First-principles data

At the DFT-r2SCAN level, Mg4AgIn2 in Cmmm, No. 65 shows a spectral reflectance R(λ) at 450 nm of 76 %, a spectral reflectance R(λ) at 550 nm of 73 %, a spectral reflectance R(λ) at 633 nm of 73 % and a spectral reflectance R(λ) at 650 nm of 72 %.

At the DFT-r2SCAN level, Au4Ga in Cmmm shows a spectral reflectance R(λ) at 450 nm of 60 %, a spectral reflectance R(λ) at 550 nm of 78 %, a spectral reflectance R(λ) at 633 nm of 83 % and a spectral reflectance R(λ) at 650 nm of 84 %.

At the DFT-r2SCAN level, Ba3Ag2Zn4 in C2/m, No. 12 shows a spectral reflectance R(λ) at 450 nm of 59 %, a spectral reflectance R(λ) at 550 nm of 67 %, a spectral reflectance R(λ) at 633 nm of 70 % and a spectral reflectance R(λ) at 650 nm of 70 %.

According to DFT-r2SCAN, Pt2FeAl in Pmmn has a spectral reflectance R(λ) at 450 nm of 52 %, a spectral reflectance R(λ) at 550 nm of 56 %, a spectral reflectance R(λ) at 633 nm of 58 % and a spectral reflectance R(λ) at 650 nm of 58 %.

At the DFT-r2SCAN level, La5Sn3P in P63/mcm shows a spectral reflectance R(λ) at 450 nm of 42 %, a spectral reflectance R(λ) at 550 nm of 47 %, a spectral reflectance R(λ) at 633 nm of 45 % and a spectral reflectance R(λ) at 650 nm of 44 %.

According to DFT-r2SCAN, IrPtZn2 in P4/mmm, No. 123 has a spectral reflectance R(λ) at 450 nm of 51 %, a spectral reflectance R(λ) at 550 nm of 58 %, a spectral reflectance R(λ) at 633 nm of 55 % and a spectral reflectance R(λ) at 650 nm of 56 %.

According to DFT-r2SCAN, CaAu3Ga3 in P21/m, No. 11 has a spectral reflectance R(λ) at 450 nm of 62 %, a spectral reflectance R(λ) at 550 nm of 68 %, a spectral reflectance R(λ) at 633 nm of 73 % and a spectral reflectance R(λ) at 650 nm of 73 %.

According to r2SCAN+rVV10, CaHfSb in P4/nmm, No. 129 has a spectral reflectance R(λ) at 450 nm of 38 %, a spectral reflectance R(λ) at 550 nm of 30 %, a spectral reflectance R(λ) at 633 nm of 44 % and a spectral reflectance R(λ) at 650 nm of 46 %.

According to r2SCAN+rVV10, RbCuPtSe3 in P21/m, No. 11 has a spectral reflectance R(λ) at 450 nm of 29 %, a spectral reflectance R(λ) at 550 nm of 36 %, a spectral reflectance R(λ) at 633 nm of 41 % and a spectral reflectance R(λ) at 650 nm of 40 %.

At the DFT-r2SCAN level, TiRh4Ir in Cmmm, No. 65 shows a spectral reflectance R(λ) at 450 nm of 69 %, a spectral reflectance R(λ) at 550 nm of 68 %, a spectral reflectance R(λ) at 633 nm of 71 % and a spectral reflectance R(λ) at 650 nm of 71 %.

According to DFT-r2SCAN, Sc3SnO in P4/mbm, No. 127 has a spectral reflectance R(λ) at 450 nm of 41 %, a spectral reflectance R(λ) at 550 nm of 36 %, a spectral reflectance R(λ) at 633 nm of 40 % and a spectral reflectance R(λ) at 650 nm of 41 %.

According to DFT-r2SCAN, ScMg2Pt2 in Pmmn, No. 59 has a spectral reflectance R(λ) at 450 nm of 38 %, a spectral reflectance R(λ) at 550 nm of 61 %, a spectral reflectance R(λ) at 633 nm of 67 % and a spectral reflectance R(λ) at 650 nm of 67 %.

According to DFT-r2SCAN, LiZrPd in P4/nmm, No. 129 has a spectral reflectance R(λ) at 450 nm of 61 %, a spectral reflectance R(λ) at 550 nm of 56 %, a spectral reflectance R(λ) at 633 nm of 52 % and a spectral reflectance R(λ) at 650 nm of 53 %.

According to DFT-r2SCAN, InTa3S6 in P63/mcm, No. 193 has a spectral reflectance R(λ) at 450 nm of 31 %, a spectral reflectance R(λ) at 550 nm of 28 %, a spectral reflectance R(λ) at 633 nm of 24 % and a spectral reflectance R(λ) at 650 nm of 24 %.

At the DFT-r2SCAN level, LaYAuGa in F-43m, No. 216 shows a spectral reflectance R(λ) at 450 nm of 57 %, a spectral reflectance R(λ) at 550 nm of 57 %, a spectral reflectance R(λ) at 633 nm of 51 % and a spectral reflectance R(λ) at 650 nm of 51 %.

At the DFT-r2SCAN level, CaLa2Cu in P4mm, No. 99 shows a spectral reflectance R(λ) at 450 nm of 59 %, a spectral reflectance R(λ) at 550 nm of 67 %, a spectral reflectance R(λ) at 633 nm of 68 % and a spectral reflectance R(λ) at 650 nm of 68 %.

At the DFT-r2SCAN level, Pt4Zn3In in I4/mmm, No. 139 shows a spectral reflectance R(λ) at 450 nm of 45 %, a spectral reflectance R(λ) at 550 nm of 51 %, a spectral reflectance R(λ) at 633 nm of 57 % and a spectral reflectance R(λ) at 650 nm of 58 %.

At the DFT-r2SCAN level, Ba2AmOsO6 in Fm-3m, No. 225 shows a spectral reflectance R(λ) at 450 nm of 13 %, a spectral reflectance R(λ) at 550 nm of 14 %, a spectral reflectance R(λ) at 633 nm of 11 % and a spectral reflectance R(λ) at 650 nm of 12 %.

At the DFT-r2SCAN level, NiCuZn2 in P4/mmm, No. 123 shows a spectral reflectance R(λ) at 450 nm of 50 %, a spectral reflectance R(λ) at 550 nm of 53 %, a spectral reflectance R(λ) at 633 nm of 47 % and a spectral reflectance R(λ) at 650 nm of 46 %.

According to DFT-r2SCAN, Li4Tl3Sn in I4/mmm, No. 139 has a spectral reflectance R(λ) at 450 nm of 89 %, a spectral reflectance R(λ) at 550 nm of 91 %, a spectral reflectance R(λ) at 633 nm of 91 % and a spectral reflectance R(λ) at 650 nm of 91 %.

At the r2SCAN+rVV10 level, PaHBr2 in P63/mmc, No. 194 shows a spectral reflectance R(λ) at 450 nm of 12 %, a spectral reflectance R(λ) at 550 nm of 8 %, a spectral reflectance R(λ) at 633 nm of 8 % and a spectral reflectance R(λ) at 650 nm of 9 %.

At the DFT-r2SCAN level, Fe3Sn2Ge in P6/mmm, No. 191 shows a spectral reflectance R(λ) at 450 nm of 48 %, a spectral reflectance R(λ) at 550 nm of 53 %, a spectral reflectance R(λ) at 633 nm of 52 % and a spectral reflectance R(λ) at 650 nm of 52 %.

At the DFT-r2SCAN level, IrPdZnGa in F-43m, No. 216 shows a spectral reflectance R(λ) at 450 nm of 46 %, a spectral reflectance R(λ) at 550 nm of 52 %, a spectral reflectance R(λ) at 633 nm of 52 % and a spectral reflectance R(λ) at 650 nm of 54 %.

According to DFT-r2SCAN, Y2Au3Ga in Pmm2 has a spectral reflectance R(λ) at 450 nm of 42 %, a spectral reflectance R(λ) at 550 nm of 51 %, a spectral reflectance R(λ) at 633 nm of 57 % and a spectral reflectance R(λ) at 650 nm of 58 %.